Simulation summary

[r²SCAN] SrCuGaSi2 [I-4m2]: crystal density = 4.99 g/cm3
[r²SCAN] ScGa5 [Cmmm]: crystal density = 6.29 g/cm3
[r2SCAN+rVV10] KGdAuSe3 [Cmcm]: crystal density = 6.48 g/cm3
[r²SCAN] YIr2B [P6222]: crystal density = 12.8 g/cm3
[r²SCAN] Sr2PdPt3Sn4 [P-4m2]: crystal density = 9.61 g/cm3
[r²SCAN] BaSr11 [P4/mmm]: crystal density = 2.62 g/cm3
[r2SCAN+rVV10] Nb2VSe2S4 [P3m1]: crystal density = 4.68 g/cm3
[r²SCAN] samarium oxide [P-3m1] (remark: 4f levels left out): crystal density = 7.89 g/cm3 [measured: Sm2O3 (phase not stated): density 7620 kg/m³]
[r²SCAN] Dy5Ir4Si10 [P4/mbm]: crystal density = 9.17 g/cm3
[r²SCAN] AgCu(SO4)2 [C2/m]: crystal density = 4.18 g/cm3
[r²SCAN] Sr2Au3Al4Ge [P-4m2]: crystal density = 7.42 g/cm3
[r2SCAN+U+rVV10] Sn2VF8 [C2/m]: crystal density = 4.42 g/cm3